{"formula": "reactant complex of the gas-phase abstraction Ta((CH3)3CN)(N(CH3)2)3 + OH → Ta((CH3)3CN)(CH3NCH2)(N(CH3)2)2 + H2O", "case": "doublet", "xc": "ωB97X-D3(BJ)", "entropy at 298 K and 1 bar relative to the separated reactants [J/(mol K)]": -125.0, "Ta-O distance (additional bond between the two reactants) [Å]": 2.00, "Ta-O Mayer bond order (additional bond between the two reactants)": 1.01, "total Hirshfeld charge on the first reactant's atoms [e]": 0.23, "net spin population on the first reactant's atoms": 1.00}
{"formula": "the reactant complex of the gas-phase protolysis ScCl2I + HI → ScClI2 + HCl", "case": "singlet", "xc": "ωB97X-D3(BJ)", "entropy at 298 K and 1 bar relative to the separated reactants [J/(mol K)]": -131.6, "total Hirshfeld charge on the first reactant's atoms [e]": -0.31}
{"formula": "encounter complex for gas-phase conversion of RuF5 and SiCl4 into RuClF4 and SiCl3F by ligand exchange", "case": "quartet", "xc": "ωB97X-D3(BJ)", "entropy at 298 K and 1 bar relative to the separated reactants [J/(mol K)]": -153.0, "total Hirshfeld charge on the first reactant's atoms [e]": -0.25, "net spin population on the first reactant's atoms": 3.00}
{"formula": "the reactant complex of the gas-phase protolysis B(CH3)3 + N2H4 → B(CH3)2(NHNH2) + CH4", "case": "singlet", "xc": "ωB97X-D3(BJ)", "entropy at 298 K and 1 bar relative to the separated reactants [J/(mol K)]": -180.0, "total Hirshfeld charge on the first reactant's atoms [e]": -0.39}
{"formula": "reactant complex of the gas-phase ligand exchange Mo((CH3)3CN)2(N(CH3)2)2 + SiH2Cl2 → MoH((CH3)3CN)2(N(CH3)2) + SiHCl2N(CH3)2", "case": "singlet", "xc": "ωB97X-D3(BJ)", "entropy at 298 K and 1 bar relative to the separated reactants [J/(mol K)]": -215.7, "Mo-Cl distance (additional bond between the two reactants) [Å]": 3.07, "Mo-Cl Mayer bond order (additional bond between the two reactants)": 0.25, "total Hirshfeld charge on the first reactant's atoms [e]": 0.29}
{"formula": "pre-reactive complex for the protonolysis reaction Ta(OH)3I2 + H2O → Ta(OH)4I + HI in the gas phase", "case": "singlet", "xc": "ωB97X-D3(BJ)", "entropy at 298 K and 1 bar relative to the separated reactants [J/(mol K)]": -134.5, "total Hirshfeld charge on the first reactant's atoms [e]": -0.18}
{"formula": "product complex for the gas-phase protonolysis reaction AlF3 + HBr → AlBrF2 + HF", "case": "singlet", "xc": "ωB97X-D3(BJ)", "entropy at 298 K and 1 bar relative to the separated reactants [J/(mol K)]": -111.4, "total Hirshfeld charge on the first reactant's atoms [e]": -0.09}
{"formula": "the reactant complex of the gas-phase ligand exchange W((CH3)3CN)2(N(CH3)2)2 + BH3 → WH((CH3)3CN)2(N(CH3)2) + BH2N(CH3)2", "case": "singlet", "xc": "ωB97X-D3(BJ)", "entropy at 298 K and 1 bar relative to the separated reactants [J/(mol K)]": -180.0, "W-B distance (additional bond between the two reactants) [Å]": 2.41, "W-B Mayer bond order (additional bond between the two reactants)": 0.24, "W-H distance (additional bond between the two reactants) [Å]": 2.28, "W-H Mayer bond order (additional bond between the two reactants)": 0.14, "total Hirshfeld charge on the first reactant's atoms [e]": 0.22}
{"formula": "the reactant complex of the gas-phase ligand exchange TaH3Cl2 + AlH3 → TaH4Cl + AlH2Cl", "case": "singlet", "xc": "ωB97X-D3(BJ)", "entropy at 298 K and 1 bar relative to the separated reactants [J/(mol K)]": -152.9, "Ta-Al distance (additional bond between the two reactants) [Å]": 2.77, "Ta-Al Mayer bond order (additional bond between the two reactants)": 0.48, "H-Al distance (additional bond between the two reactants) [Å]": 1.72, "H-Al Mayer bond order (additional bond between the two reactants)": 0.40, "total Hirshfeld charge on the first reactant's atoms [e]": 0.03}
{"formula": "the reactant complex of the gas-phase insertion SiH(CH3)3 + SiHCl → CH3SiH(CH3)SiHClCH3", "case": "singlet", "xc": "ωB97X-D3(BJ)", "entropy at 298 K and 1 bar relative to the separated reactants [J/(mol K)]": -145.0, "H-Si distance (additional bond between the two reactants) [Å]": 1.73, "H-Si Mayer bond order (additional bond between the two reactants)": 0.36, "total Hirshfeld charge on the first reactant's atoms [e]": 0.19}
{"formula": "product complex (PC) of the gas-phase protolysis reaction Ti(CH3CH(CH3)O)4 + HI → Ti(CH3CH(CH3)O)3I + CH3CH(CH3)OH", "case": "singlet", "xc": "ωB97X-D3(BJ)", "entropy at 298 K and 1 bar relative to the separated reactants [J/(mol K)]": -155.9, "total Hirshfeld charge on the first reactant's atoms [e]": 0.10}
{"formula": "product complex for the gas-phase ligand-exchange reaction GaH(CH3)2 + AlH3 → GaH2(CH3) + AlH2(CH3)", "case": "singlet", "xc": "ωB97X-D3(BJ)", "entropy at 298 K and 1 bar relative to the separated reactants [J/(mol K)]": -150.6, "Ga-Al distance (additional bond between the two reactants) [Å]": 2.58, "Ga-Al Mayer bond order (additional bond between the two reactants)": 0.35, "Ga-H distance (additional bond between the two reactants) [Å]": 1.75, "Ga-H Mayer bond order (additional bond between the two reactants)": 0.46, "total Hirshfeld charge on the first reactant's atoms [e]": -0.05}